Computed values

Crystal	Case	Functional	Remark	Result
OH-terminated amorphous Al2O3 (7.2 OH nm⁻²)	HfI4 adsorbed, lateral cell area 1.11 nm², under 10 Pa of gas	transition-state theory on r2SCAN+rVV10	not checked against measurements; includes a surface proton's move; one patch of a glass that a learned potential made; the slab has a lower form	log₁₀ of the equilibrium fractional surface coverage of the undissociated molecule at 250 °C, reactions excluded 0.0
amorphous SiO2 with a surface OH density of 4.1 nm⁻²	intact adsorbed (3-aminopropyl)triethoxysilane, at a coverage of 0.69/nm²	r2SCAN on r2SCAN+rVV10 geometries	one small patch, and a learned potential made the glass; the surface is metastable, as it has a lower form	adsorbate-induced vacuum level shift relative to the adsorbate-free surface -0.92 eV
hydroxylated bixbyite In2O3(111) (3.4 bridging OH nm⁻²) after exchange of 0.6 OH nm⁻² for Cl	cell area 1.78 nm²	RPBE//r2SCAN+rVV10	-	vacuum potential energy step change from the unmodified surface, relative to the deep-slab potential 0.35 eV
O migration (inward) at TaSi2(10-12) (Si termination)	θ_O = 1.0 atoms/nm², lowest surface minimum → lowest subsurface minimum ≤ 2.15 Å deep	rev-vdW-DF2	not checked against measurements; a lower route may have been missed	energy barrier for the entire pathway, neglecting zero-point vibrational energy 3.13 eV; zero-point energy correction to the barrier -0.01 eV; pre-exponential factor k0 of the rate coefficient at 300 °C 5.8e+12 s⁻¹